| Compound | Symmetry | Case | Functional | E<sub>B</sub> of the lowest-lying direct exciton [eV] | BSE refractive index at 589 nm | observed |
|---|---|---|---|---|---|---|
| orthorhombic tridymite (SiO<sub>2</sub>) | C222<sub>1</sub> | -1% isotropic strain within the (100) plane | HSE06+BSE | 1.344 | 1.548 | unstrained SiO2 (amorphous): refractive index = 1.458 (visible); unstrained SiO2 (α-quartz, P3121): exciton binding energy = 0.6 eV (single crystal, approximate, absorption edge minus first exciton peak) |